First-principles data

With PET-OMat-S (machine-learned potential), we obtain for CuHgCdMgO4 [Cm] a bulk modulus of 79 GPa.
With PET-OMat-S+D3(BJ) (machine-learned potential), we obtain for CdSb2S4 [C2/m] a volume of 23.5 Å³ per atom.
With PET-MAD-S 1.6 (machine-learned potential), we obtain for GaSc2C [R3m] a volume of 17.1 Å³ per atom.
Calculations on Cs2Ge2O3 [R-3m] with GAM (remark: without LO-TO splitting) yield a highest zone-center phonon of 551 cm⁻¹.
Calculations on Rh2Y2Mg [Immm] (P = 1.5 GPa) with DFT-PBEsol yield a density of states within about 0.2 eV of the Fermi level of 0.532 states/eV per atom.
Calculations on Al4CuRu [P3m1] with DFT (r2SCAN) yield a density of 5.159 g/cm³, a mean distance to the nearest neighbour of 2.619 Å, a lattice constant a of 2.778 Å, a lattice constant c of 13.12 Å and a mean distance from the Ru site to its 12 nearest neighbours of 2.685 Å.
Calculations on Hg2OTe [Cm] with SOGGA yield a formation energy of -0.12 eV per atom.
With rVV10, we obtain for orthorhombic Sb2Se3 [Pnma] a lowest optical phonon at the zone centre (negative if imaginary) of 12.29 cm⁻¹.
With DFT-PBEsol, we obtain for Sr4MgTe5 [R-3m] an electron effective mass of 0.35 electron masses.
Calculations on ordered Ta0.5Nb0.5V2 [F-43m] (constrained to the ZrNbV4 lattice) with hybrid DFT (HSE06) (remark: without LO-TO splitting) yield a highest zone-center phonon of 273 cm⁻¹.
Calculations on ordered BeZnSe0.5Te1.5 [Cm] with DFT (r2SCAN) yield a static dielectric constant of 9.4.
Calculations on HfSnO3 [R3m] (-4.5% biaxial strain parallel to (0001), zero out-of-plane strain) with mBEEF yield an energy relative to the unstrained cell of 77.27 meV/atom and a mean in-plane stress, positive in tension of -20.32 GPa.
Calculations on Pd2Ca2Si [Immm] with DFT-PBEsol yield a volume of 20.3 Å³ per atom.
With optPBE-vdW, we obtain for In4AuNiCa2 [Amm2] a volume of 23.4 Å³ per atom.
Calculations on In3Ga2AsP4 [Imm2] with DFT-PBEsol yield a formation energy of -0.25 eV per atom.
With DFT (r2SCAN), we obtain for GaAuLa4 [P4/mmm] a calculated band gap of 0.00 eV.
Calculations on Ag2Sb2O7 [C2/m] with hybrid DFT (HSE06) yield a density of states within about 0.4 eV of the Fermi level of 0.205 states/eV per atom.
With SG4, we obtain for Cu2GeS3 [Imm2] a density of states within about 0.2 eV of the Fermi level of 0.087 states/eV per atom.
With DFT (LDA), we obtain for BaSe2S [Cc] (remark: doubtful: it relaxed to a cell whose proportions differ from the given one's by over 8%) a calculated band gap of 1.49 eV.
With WC, we obtain for PtNaPS4 [I4/mcm] a formation energy of -0.65 eV per atom.
With hybrid DFT (HSE06), we obtain for YNiB2 [Amm2] (on the lattice of YNiC2) a calculated band gap of 0.00 eV.
With r2SCAN+SOC, we obtain for Ni6CuNb [Cmmm] (P = 4 GPa) a density of states within about 0.2 eV of the Fermi level of 1.008 states/eV per atom.
Calculations on HfNb3Ga2N2 [P3m1] with DFT-PBEsol yield a volume of 14.2 Å³ per atom.
With hybrid DFT (HSE06), we obtain for Rh2Ru [Immm] (remark: doubtful: it includes the strain energy of another functional's geometry) a formation energy of 0.01 eV per atom.